Simulation summary

At the r2SCAN molecular dynamics level, the recoil ejection of Si from the surface of bare CoSi2(111), ending in a Si-Co-Si trilayer (kick along the outward normal to the Si atom, which has 3 Si-Si and 3 Si-Co bonds to the surface and is outermost, 1.10 nm² cell at 0 K, one trajectory after a recoil of 6.962 eV) shows a site-projected magnetic moment of the Si (atomic spheres) at 89.27 fs of 0.54 μ_B and a site-projected magnetic moment of the Si (atomic spheres) at 121.07 fs of 0.56 μ_B. According to r2SCAN molecular dynamics, the recoil ejection of Si from the surface of α-cristobalite SiO2(101) with 4.9 F per nm² (kick along the outward normal to the Si atom, which has 4 Si-O bonds to the surface and lies 2.44 Å below the highest atom, 1.63 nm² cell at 0 K, one trajectory after a recoil of 32.23 eV) has a site-projected magnetic moment of the Si (atomic spheres) at 34.25 fs of 0.22 μ_B, a site-projected magnetic moment of the Si (atomic spheres) at 42.48 fs of 0.31 μ_B, a site-projected magnetic moment of the Si (atomic spheres) at 50.21 fs of 0.35 μ_B, a site-projected magnetic moment of the Si (atomic spheres) at 60.47 fs of 0.41 μ_B and a site-projected magnetic moment of the Si (atomic spheres) at 71.51 fs of 0.44 μ_B.